Q: What does PET-OMat-S (machine-learned potential) give for Ti2CrRh (P4/mmm)?
A: The second-order elastic constant C44 is 61.24 GPa, the Poisson's ratio (Voigt–Reuss–Hill average) is 0.322, the polycrystalline longitudinal elastic wave velocity vl is 5.922 km/s, the speed of sound (shear waves, polycrystal) is 3.037 km/s and the Debye temperature from elastic wave velocities is 416.8 K.

Task: estimate the PET-OMAD-S (machine-learned potential) result for MgRh5Zn4 (P4/mmm).
Answer: second-order elastic constant C44 107.2 GPa, Poisson's ratio (Voigt–Reuss–Hill average) 0.302, polycrystalline longitudinal elastic wave velocity vl 5.251 km/s, speed of sound (shear waves, polycrystal) 2.796 km/s and Debye temperature from elastic wave velocities 391.6 K

Task: estimate the PET-OMat-S (machine-learned potential) result for Hf3ZrBi2P2 (P3m1).
Answer: second-order elastic constant C44 81.92 GPa and Poisson's ratio (Voigt–Reuss–Hill average) 0.296

Q: What does PET-MAD-S 1.6 (machine-learned potential) give for Sc3AsS2 (P-3m1)?
A: The second-order elastic constant C44 is 76.00 GPa, the Poisson's ratio (Voigt–Reuss–Hill average) is 0.237, the polycrystalline longitudinal elastic wave velocity vl is 6.412 km/s, the speed of sound (shear waves, polycrystal) is 3.764 km/s and the Debye temperature from elastic wave velocities is 468.7 K.

Q: What does SevenNet-0+D3(BJ) (machine-learned potential) give for SrS2O6 (strontium dithionate) (R3)?
A: The second-order elastic constant C44 is 5.14 GPa and the Poisson's ratio (Voigt–Reuss–Hill average) is 0.283.

Q: What does PET-OMat-S (machine-learned potential) give for CrFe3Ir4 (I4/mmm)?
A: The second-order elastic constant C44 is 243.2 GPa, the Poisson's ratio (Voigt–Reuss–Hill average) is 0.184, the polycrystalline longitudinal elastic wave velocity vl is 5.484 km/s, the speed of sound (shear waves, polycrystal) is 3.412 km/s and the Debye temperature from elastic wave velocities is 480.9 K.

Task: estimate the PET-MAD-S 1.6 (machine-learned potential) result for Pt4Cu3AgBi8 (P-3m1).
Answer: second-order elastic constant C44 24.07 GPa, maximum zone-centre phonon frequency ω_max of the modelled cell 204.2 cm^-1, mixing energy relative to PtAgBi2 and PtCuBi2 in the P-3m1 structure 11.82 meV atom⁻¹, Poisson's ratio (Voigt–Reuss–Hill average) 0.348, polycrystalline longitudinal elastic wave velocity vl 3.036 km/s and speed of sound (shear waves, polycrystal) 1.465 km/s

Q: What does r2SCAN+D3(BJ) give for AlSe (aluminum monoselenide) (R-3m)?
A: The second-order elastic constant C44 is 8.42 GPa and the Poisson's ratio (Voigt–Reuss–Hill average) is 0.251.

Q: What does DFT (PBEsol) give for AuCuSi (F-43m)?
A: The second-order elastic constant C44 is 37.93 GPa, the Poisson's ratio (Voigt–Reuss–Hill average) is 0.395, the polycrystalline longitudinal elastic wave velocity vl is 4.194 km/s, the speed of sound (shear waves, polycrystal) is 1.748 km/s and the Debye temperature from elastic wave velocities is 235.9 K.

Q: What does PET-MAD-S 1.6+D3(BJ) (machine-learned potential) give for CdAt2 (R-3m)?
A: The second-order elastic constant C44 is 8.78 GPa and the Poisson's ratio (Voigt–Reuss–Hill average) is 0.284.

Q: What does PET-MAD-S 1.6 (machine-learned potential) give for Mg2Cd3Se3Te2 (R3m)?
A: The second-order elastic constant C44 is 13.90 GPa, the Poisson's ratio (Voigt–Reuss–Hill average) is 0.336, the polycrystalline longitudinal elastic wave velocity vl is 3.635 km/s, the speed of sound (shear waves, polycrystal) is 1.808 km/s and the Debye temperature from elastic wave velocities is 193.6 K.

Q: What does MACE-MPA-0 (machine-learned potential) give for Ti2Ta2AlC3 (P3m1)?
A: The second-order elastic constant C44 is 136.2 GPa and the Poisson's ratio (Voigt–Reuss–Hill average) is 0.226.

Task: estimate the PET-MAD-S 1.6 (machine-learned potential) result for MgAgCu2 (I4/mmm).
Answer: second-order elastic constant C44 71.33 GPa, Poisson's ratio (Voigt–Reuss–Hill average) 0.292, polycrystalline longitudinal elastic wave velocity vl 4.499 km/s, speed of sound (shear waves, polycrystal) 2.438 km/s and Debye temperature from elastic wave velocities 332.4 K

Task: estimate the PET-OMat-S (machine-learned potential) result for BaAs (P-62m).
Answer: second-order elastic constant C44 18.30 GPa, maximum zone-centre phonon frequency ω_max of the modelled cell 225.6 cm^-1, Poisson's ratio (Voigt–Reuss–Hill average) 0.284, polycrystalline longitudinal elastic wave velocity vl 3.293 km/s, speed of sound (shear waves, polycrystal) 1.809 km/s and Debye temperature from elastic wave velocities 180.1 K

Task: estimate the EAM (force field) result for CoNiCu2 (R3m).
Answer: second-order elastic constant C44 53.56 GPa, Poisson's ratio (Voigt–Reuss–Hill average) 0.303, polycrystalline longitudinal elastic wave velocity vl 5.045 km/s, speed of sound (shear waves, polycrystal) 2.682 km/s and Debye temperature from elastic wave velocities 396.2 K

Q: What does PET-OMat-S (machine-learned potential) give for CoCu (R3m)?
A: The second-order elastic constant C44 is 56.54 GPa and the Poisson's ratio (Voigt–Reuss–Hill average) is 0.316.

Task: estimate the PET-OMAD-S (machine-learned potential) result for KLi2SbSe4 (I-42m).
Answer: second-order elastic constant C44 5.98 GPa, Poisson's ratio (Voigt–Reuss–Hill average) 0.340, polycrystalline longitudinal elastic wave velocity vl 2.937 km/s, speed of sound (shear waves, polycrystal) 1.445 km/s and Debye temperature from elastic wave velocities 161.6 K

Task: estimate the SevenNet-0 (machine-learned potential) result for ZnGeWO6 (P-31c).
Answer: second-order elastic constant C44 94.58 GPa, maximum zone-centre phonon frequency ω_max of the modelled cell 822.1 cm^-1, Poisson's ratio (Voigt–Reuss–Hill average) 0.322, polycrystalline longitudinal elastic wave velocity vl 6.263 km/s, speed of sound (shear waves, polycrystal) 3.210 km/s and Debye temperature from elastic wave velocities 488.0 K

Q: What does SevenNet-0 (machine-learned potential) give for RuNi2Cu2 (R-3m)?
A: The second-order elastic constant C44 is 42.56 GPa, the Poisson's ratio (Voigt–Reuss–Hill average) is 0.371, the polycrystalline longitudinal elastic wave velocity vl is 4.889 km/s, the speed of sound (shear waves, polycrystal) is 2.217 km/s and the Debye temperature from elastic wave velocities is 324.1 K.

Q: What does SevenNet-l3i5 (machine-learned potential) give for Co3PdNi4 (R3m)?
A: The second-order elastic constant C44 is 74.07 GPa and the Poisson's ratio (Voigt–Reuss–Hill average) is 0.337.

Task: estimate the CHGNet 0.3.0 (machine-learned potential) result for MgSc2MnO6 (R-3).
Answer: second-order elastic constant C44 49.28 GPa, Poisson's ratio (Voigt–Reuss–Hill average) 0.287, polycrystalline longitudinal elastic wave velocity vl 6.988 km/s, speed of sound (shear waves, polycrystal) 3.820 km/s and Debye temperature from elastic wave velocities 569.7 K

Q: What does PET-OMAD-S (machine-learned potential) give for ZrNb3Al2C2 (P3m1)?
A: The second-order elastic constant C44 is 116.9 GPa, the Poisson's ratio (Voigt–Reuss–Hill average) is 0.224, the polycrystalline longitudinal elastic wave velocity vl is 6.735 km/s, the speed of sound (shear waves, polycrystal) is 4.018 km/s and the Debye temperature from elastic wave velocities is 537.9 K.

Q: What does PET-OMat-S (machine-learned potential) give for LaPtPdGa2 (P4/nmm)?
A: The second-order elastic constant C44 is 26.06 GPa, the Poisson's ratio (Voigt–Reuss–Hill average) is 0.445, the polycrystalline longitudinal elastic wave velocity vl is 3.538 km/s, the speed of sound (shear waves, polycrystal) is 1.113 km/s and the Debye temperature from elastic wave velocities is 139.1 K.

Task: estimate the SevenNet-l3i5 (machine-learned potential) result for Co2PtPd (P4/mmm).
Answer: second-order elastic constant C44 99.49 GPa, Poisson's ratio (Voigt–Reuss–Hill average) 0.317, polycrystalline longitudinal elastic wave velocity vl 4.778 km/s, speed of sound (shear waves, polycrystal) 2.476 km/s and Debye temperature from elastic wave velocities 346.3 K

Q: What does EAM (force field) give for Fe4Co3 (I4/mmm)?
A: The second-order elastic constant C44 is 127.6 GPa, the Poisson's ratio (Voigt–Reuss–Hill average) is 0.331, the polycrystalline longitudinal elastic wave velocity vl is 5.789 km/s, the speed of sound (shear waves, polycrystal) is 2.907 km/s and the Debye temperature from elastic wave velocities is 431.1 K.

Q: What does r2SCAN meta-GGA give for KNaPH (P3m1)?
A: The second-order elastic constant C44 is 4.78 GPa, the Poisson's ratio (Voigt–Reuss–Hill average) is 0.284, the polycrystalline longitudinal elastic wave velocity vl is 4.355 km/s, the speed of sound (shear waves, polycrystal) is 2.392 km/s and the Debye temperature from elastic wave velocities is 279.5 K.

Task: estimate the PET-OMat-S (machine-learned potential) result for Y5CN4 (R-3m).
Answer: second-order elastic constant C44 102.6 GPa, Poisson's ratio (Voigt–Reuss–Hill average) 0.222, polycrystalline longitudinal elastic wave velocity vl 7.018 km/s, speed of sound (shear waves, polycrystal) 4.196 km/s and Debye temperature from elastic wave velocities 559.5 K

Q: What does PET-OMat-S (machine-learned potential) give for ScNbCo2 (P4/mmm)?
A: The second-order elastic constant C44 is 60.18 GPa, the Poisson's ratio (Voigt–Reuss–Hill average) is 0.283, the polycrystalline longitudinal elastic wave velocity vl is 5.362 km/s, the speed of sound (shear waves, polycrystal) is 2.951 km/s and the Debye temperature from elastic wave velocities is 395.2 K.

Task: estimate the EAM (force field) result for Ag8Al (I4/mmm).
Answer: second-order elastic constant C44 44.50 GPa, Poisson's ratio (Voigt–Reuss–Hill average) 0.364, polycrystalline longitudinal elastic wave velocity vl 3.802 km/s, speed of sound (shear waves, polycrystal) 1.756 km/s and Debye temperature from elastic wave velocities 229.1 K

Q: What does PET-OMat-S (machine-learned potential) give for Au3In4Sn2 (I-4m2)?
A: The second-order elastic constant C44 is 15.73 GPa, the Poisson's ratio (Voigt–Reuss–Hill average) is 0.349, the polycrystalline longitudinal elastic wave velocity vl is 2.638 km/s, the speed of sound (shear waves, polycrystal) is 1.269 km/s and the Debye temperature from elastic wave velocities is 144.7 K.

Task: estimate the EAM (force field) result for Co3Ni5Cu2 (P3m1).
Answer: second-order elastic constant C44 52.63 GPa and Poisson's ratio (Voigt–Reuss–Hill average) 0.311

Q: What does SevenNet-0 (machine-learned potential) give for V5IrGa2 (I4/mmm) (remark: doubtful: it relaxed to a cell whose proportions differ from the given one's by over 8%)?
A: The second-order elastic constant C44 is 45.24 GPa, the maximum zone-centre phonon frequency ω_max of the modelled cell is 242.7 cm^-1, the Poisson's ratio (Voigt–Reuss–Hill average) is 0.410, the polycrystalline longitudinal elastic wave velocity vl is 5.250 km/s, the speed of sound (shear waves, polycrystal) is 2.045 km/s and the Debye temperature from elastic wave velocities is 287.4 K.